Computed values

tetragonal Ag$_{5}$Pt$_{3}$ [No. 123], Mg$_{Ag}$ defect (site 2 of 3), 1 in every 20 substituted | r²SCAN | substitution energy -1.32 eV
monoclinic Hg$_{2}$PCl$_{2}$ [No. 12], Al$_{Hg}$ defect (next to 1 Cl and 1 P), 1 in every 12 substituted | GGA-PBEsol | substitution energy -1.66 eV
monoclinic Al$_{2}$Ga$_{2}$InSb$_{5}$ [No. 8], Pb$_{Ga}$ defect (site 1 of 2), 1 in every 6 substituted | MACE-MPA-0 (machine-learned potential) | substitution energy 0.76 eV
SbS2 [C2/m], Sn substituting for Sb (site 2 of 2), 1 in 12 | SevenNet-0+D3(BJ) (machine-learned potential) | substitution energy -0.27 eV
MgPt2Ga [P4/mmm], Ag substituting for Pt, 1 in 16 | HSE | substitution energy 1.94 eV
Y8Ge3TeSe4 [R-3m], I substituting for Se (site 1 of 2), 1 in 8 | LDA (remark: doubtful: it includes the strain energy of another functional's geometry) | substitution energy 2.21 eV
rhombohedral Zn$_{5}$Mg$_{2}$S$_{6}$Se [No. 160], In$_{Zn}$ defect (site 5 of 5), 1 in every 15 substituted | HSE (remark: doubtful: it includes the strain energy of another functional's geometry) | substitution energy 1.98 eV
Mg3IrCu2 [P-3m1], Ni substituting for Cu (site 3 of 3), 1 in 12 | MS0 (remark: doubtful: it includes the strain energy of another functional's geometry) | substitution energy 0.09 eV
rock-salt TaC [Fm-3m], Si substituting for C, 1 in 27 | optPBE-vdW | substitution energy 3.76 eV
zinc blende beryllium sulfide, Sb$_{S}$ defect, 1 in every 27 substituted | PET-OMat-S (machine-learned potential) | substitution energy 4.67 eV
tetragonal Al$_{2}$TaTi [No. 123], Ga$_{Al}$ defect, 1 in every 16 substituted | r²SCAN | substitution energy 0.02 eV
triclinic Na$_{4}$GeO$_{4}$ (sodium orthogermanate) [No. 2], H$_{O}$ defect (site 2 of 4), 1 in every 16 substituted | GGA-PBEsol | substitution energy 5.07 eV